Calculations on a Ga atom (bonded to 4 O; 2.42 Å from the defect) at interstitial H (charge -1; as H on metal; nearest metals Ga at 1.6 Å, Ga at 2.4 Å, In at 2.4 Å, Zn at 2.5 Å and Zn at 3.2 Å) in amorphous In-Ga-Zn oxide (In:Ga:Zn = 1:1:2) with r2SCAN (remark: not checked against measurements; a learned potential made the glass; usually not the lowest form at this charge; without the cell's charged background, about 0.2 eV higher per unit of positive charge; with the core hole its sign may differ) yield a ΔE_B(Ga 1s, initial state) with respect to the pristine-film Ga average of 0.19 eV and a Ga 1s binding energy shift without final-state effects, relative to the same atom in the absence of the defect of -0.10 eV.
Calculations on a Ga atom (bonded to 6 O; 3.91 Å from the defect) at interstitial H (charge -1; as H on metal; nearest metals In at 1.8 Å, Ga at 1.9 Å, Ga at 3.2 Å, In at 3.3 Å and Ga at 3.7 Å) in amorphous In-Ga oxide (In:Ga = 1:2) with r2SCAN (remark: not checked against measurements; a learned potential made the glass; usually not the lowest form at this charge; without the cell's charged background, about 0.2 eV higher per unit of positive charge; with the core hole its sign may differ) yield a ΔE_B(Ga 1s, initial state) with respect to the pristine-film Ga average of -0.34 eV and a Ga 1s binding energy shift without final-state effects, relative to the same atom in the absence of the defect of 0.07 eV.
Calculations on a Ga atom (neighbours O at 1.92, 1.94, 1.98 and 2.02 Å; H at 1.58 Å; nearest metal Ga at 3.00 Å; 1.58 Å from the defect) at interstitial H (charge -1; as H on metal; nearest metals Ga at 1.6 Å, Ga at 2.5 Å, Ga at 2.6 Å, Ga at 2.8 Å and Ga at 3.7 Å) in Ga2O3 (amorphous) with r2SCAN (remark: not checked against measurements; a learned potential made the glass; usually not the lowest form at this charge; includes a lasting rearrangement of the glass; without the cell's charged background, about 0.2 eV higher per unit of positive charge; with the core hole its sign may differ) yield a ΔE_B(Ga 1s, initial state) with respect to the pristine-film Ga average of -0.34 eV and a Ga 1s binding energy shift without final-state effects, relative to the same atom in the absence of the defect of -0.49 eV.
With r2SCAN, we obtain for a Ga atom (bonded to 4 O; 3.83 Å from the defect) at an O vacancy holding one H (charge -1; as H on metal; the missing O was bonded to 4 In; nearest metals In at 2.1 Å, In at 2.3 Å, In at 2.3 Å, In at 2.6 Å and Ga at 3.1 Å) in amorphous In-Ga-O with In:Ga = 1:1 (remark: not checked against measurements; a learned potential made the glass; it may ionize in a larger cell; metals trap two of the electrons, and in HSE06 such forms are almost never as stable as charge +1; without the cell's charged background, about 0.2 eV higher per unit of positive charge; with the core hole its sign may differ) a ΔE_B(Ga 1s, initial state) with respect to the pristine-film Ga average of -0.40 eV and a Ga 1s binding energy shift without final-state effects, relative to the same atom in the absence of the defect of -0.07 eV.
Calculations on a Ga atom (bonded to 4 O; 3.55 Å from the defect) at an O vacancy holding one H (charge -1; as H on metal; the missing O was bonded to 2 In and 1 Ga; nearest metals Ga at 1.7 Å, In at 2.6 Å, Ga at 3.2 Å, Zn at 3.3 Å and In at 3.5 Å) in amorphous InGaZnO4 of low density (4.75 g/cm³) with r2SCAN (remark: not checked against measurements; a learned potential made the glass; it may ionize in a larger cell; metals trap two of the electrons, and in HSE06 such forms are almost never as stable as charge +1; without the cell's charged background, about 0.2 eV higher per unit of positive charge; with the core hole its sign may differ) yield a ΔE_B(Ga 1s, initial state) with respect to the pristine-film Ga average of -0.35 eV and a Ga 1s binding energy shift without final-state effects, relative to the same atom in the absence of the defect of -0.72 eV.
With r2SCAN, we obtain for a Ga atom (neighbours O at 1.81, 1.81 and 1.84 Å; H at 1.73 Å; nearest metal Zn at 2.72 Å; 1.73 Å from the defect) at an O vacancy holding two H (charge 0; as two H on metals; the missing O was bonded to 1 Ga and 2 Zn; nearest metals Zn at 1.8 Å, Zn at 1.9 Å, Ga at 2.4 Å, Zn at 3.3 Å and Ga at 3.3 Å) in amorphous oxide with a metal composition of In:Ga:Zn = 1:1:4 (remark: not checked against measurements; a learned potential made the glass; with the core hole its sign may differ) a ΔE_B(Ga 1s, initial state) with respect to the pristine-film Ga average of 0.69 eV and a Ga 1s binding energy shift without final-state effects, relative to the same atom in the absence of the defect of 0.61 eV.
With r2SCAN, we obtain for a Ga atom (neighbours O at 1.79, 1.87, 1.87, 2.03 and 2.22 Å; nearest metal Ga at 3.11 Å) in amorphous Ga-Zn-O with Ga:Zn = 5:1 (undefected host, quenched structure no. 1) (remark: not checked against measurements; a learned potential made the glass) a ΔE_B(Ga 1s, initial state) with respect to the pristine-film Ga average of -0.40 eV.
With r2SCAN, we obtain for a Ga atom (bonded to 5 O; 3.67 Å from the defect) at interstitial H (charge -1; as a hydroxyl; nearest metals Ga at 2.4 Å, Ga at 2.5 Å, Ga at 2.9 Å, In at 3.1 Å and Ga at 3.3 Å) in amorphous oxide with a metal composition of In:Ga:Zn = 1:4:1 (remark: not checked against measurements; a learned potential made the glass; metals trap two of the electrons, and in HSE06 such forms are almost never as stable as charge +1; without the cell's charged background, about 0.2 eV higher per unit of positive charge; with the core hole its sign may differ) a ΔE_B(Ga 1s, initial state) with respect to the pristine-film Ga average of -0.47 eV and a Ga 1s binding energy shift without final-state effects, relative to the same atom in the absence of the defect of -0.09 eV.
Calculations on a Ga atom (bonded to 4 O; 2.52 Å from the defect) at interstitial H (charge +1; as a hydroxyl; nearest metals Zn at 2.4 Å, In at 2.5 Å, Ga at 2.5 Å, Ga at 2.5 Å and Zn at 2.6 Å) in amorphous oxide with a metal composition of In:Ga:Zn = 2:1:2 with r2SCAN (remark: not checked against measurements; a learned potential made the glass; without the cell's charged background, about 0.2 eV higher per unit of positive charge; with the core hole its sign may differ) yield a ΔE_B(Ga 1s, initial state) with respect to the pristine-film Ga average of 0.22 eV and a Ga 1s binding energy shift without final-state effects, relative to the same atom in the absence of the defect of 0.24 eV.
With r2SCAN, we obtain for a Ga atom (bonded to 4 O; to 5 O without the defect; 2.45 Å from the defect) at interstitial H (charge -1; as H on metal; nearest metals In at 1.9 Å, Ga at 2.4 Å, In at 2.6 Å, Ga at 2.9 Å and In at 3.0 Å) in amorphous In-Ga-O with In:Ga = 2:1 (remark: not checked against measurements; a learned potential made the glass; usually not the lowest form at this charge; without the cell's charged background, about 0.2 eV higher per unit of positive charge; with the core hole its sign may differ) a ΔE_B(Ga 1s, initial state) with respect to the pristine-film Ga average of 0.15 eV and a Ga 1s binding energy shift without final-state effects, relative to the same atom in the absence of the defect of 0.10 eV.
Calculations on a Ga atom (bonded to 4 O; 3.81 Å from the defect) at an O vacancy (charge 0; the missing O was bonded to 1 In and 2 Ga; nearest metals Ga at 1.5 Å, Ga at 1.6 Å, In at 2.7 Å, Zn at 3.3 Å and In at 3.5 Å) in amorphous oxide with a metal composition of In:Ga:Zn = 1:3:2 with r2SCAN (remark: not checked against measurements; a learned potential made the glass; with the core hole its sign may differ) yield a ΔE_B(Ga 1s, initial state) with respect to the pristine-film Ga average of 0.23 eV and a Ga 1s binding energy shift without final-state effects, relative to the same atom in the absence of the defect of -0.07 eV.
With r2SCAN, we obtain for a Ga atom (neighbours O at 1.79, 1.84 and 1.85 Å; H at 1.63 Å; nearest metal In at 3.11 Å; 1.63 Å from the defect) at an O vacancy holding one H (charge +1; as H on metal; the missing O was bonded to 2 In and 1 Ga; nearest metals Ga at 2.0 Å, In at 2.4 Å, In at 2.7 Å, In at 3.1 Å and In at 3.3 Å) in amorphous oxide with a metal composition of In:Ga:Zn = 10:1:1 (remark: not checked against measurements; a learned potential made the glass; without the cell's charged background, about 0.2 eV higher per unit of positive charge; with the core hole its sign may differ) a ΔE_B(Ga 1s, initial state) with respect to the pristine-film Ga average of 0.22 eV and a Ga 1s binding energy shift without final-state effects, relative to the same atom in the absence of the defect of 0.37 eV.